Calculated properties

We ran rev-vdW-DF2 on the reaction Ir(cod)(Cp)* → Ir(cod)* + (Cp)* on Ir(211) precovered with 7.7 NH per nm² (1.82 nm² cell, cod: 1,5-cyclooctadiene) (remark: this method missed its lab check on clean surfaces' barriers; an adsorbate's ring lies on the surface, and has nearly left its metal; a lower path may have been missed; DFT didn't follow the whole path) and found that its forward activation barrier from the adsorbed reactant is 1.99 eV.
We ran rev-vdW-DF2 on the BH₃* → BH₂* + H* step on an Rh(111) slab with 2.5 Me-amd per nm² already adsorbed (1.57 nm² cell, Me-amd: N,N'-dimethylacetamidinate) (remark: this method missed its lab check on clean surfaces' barriers) and found that its forward activation barrier from the adsorbed reactant is 0.11 eV and its reverse activation barrier from the separately adsorbed products is 0.25 eV.
We ran RPBE//rev-vdW-DF2 on the decomposition of surface-bound MoOF₄ to surface-bound MoOF₃ and F on Mo(110) with 3.6 coadsorbed C₂H₅ per nm² (simulation cell of 1.12 nm² in the surface plane) (remark: the layer rearranges into a higher form than its reference, and a lower one may exist; it may split as it lands; the barrier may be too high, as the path starts above the reactants' lowest state) and found that its forward activation barrier from the adsorbed reactant is 0.44 eV.
When the reaction Ru(EtCp)(dmpd)* → Ru(EtCp)* + dmpd* on Ru(10-15) precovered with 1.2 dmpd per nm² (1.69 nm² cell, dmpd: 2,4-dimethylpentadienyl) is calculated with optB88-vdW//rev-vdW-DF2 (remark: the same calculation in rev-vdW-DF2 missed its lab check on clean surfaces' barriers), the forward activation barrier from the adsorbed reactant is 0.13 eV and the ETS − E(gas-phase reactant) is -2.00 eV.